NiPd2Ag (P4/mmm) by r2SCAN => bulk modulus 152 GPa
Zn5CN2 (P1, triclinic) by r2SCAN+rVV10 => density 5.58 g/cm³, energy above competing phases 36 meV/atom, cohesive energy 3.26 eV/atom, states at Fermi level 0.10 per eV per atom
Re3FeRu2B6 (P-6m2, hexagonal) by r2SCAN => density 11.90 g/cm³, energy above competing phases 76 meV/atom, cohesive energy 6.71 eV/atom, states at Fermi level 0.34 per eV per atom
Ti2Au5As2 (C2/m, monoclinic) by r2SCAN+rVV10 => density 12.59 g/cm³, energy above competing phases 281 meV/atom, cohesive energy 4.09 eV/atom, states at Fermi level 0.35 per eV per atom
Ag2HfSiO5 (Pm, monoclinic) by r2SCAN => magnetic moment 0.00 μB per atom
Gd2Cr2O7 (I41/a, tetragonal) by r2SCAN+U => bulk modulus 205 GPa
MgInO2 (Pmmn, orthorhombic) by r2SCAN => volume 14.5 Å³ per atom
Li2NiMn(PO4)2 (P21/m) by the RPA on the spins' coupling (on r2SCAN+U's orbitals) => lead of parallel spins by the RPA -10 meV per magnetic atom, coupling across one anion by the RPA -2.4 meV
CoNi2Zn2P2S2 (Amm2, orthorhombic) by r2SCAN+rVV10 => density 5.26 g/cm³, energy above competing phases 169 meV/atom, cohesive energy 4.05 eV/atom, states at Fermi level 0.25 per eV per atom
La2NiTcO6 (P21/c, monoclinic) by r2SCAN => bulk modulus 168 GPa
IrWO5 (P-1, triclinic) by r2SCAN+rVV10 => density 9.58 g/cm³, energy above competing phases 36 meV/atom, cohesive energy 6.04 eV/atom, states at Fermi level 0.24 per eV per atom
Nb2MoO6 (P63/mcm) by r2SCAN => density 6.06 g/cm³, energy above competing phases 272 meV/atom, cohesive energy 6.28 eV/atom, states at Fermi level 0.22 per eV per atom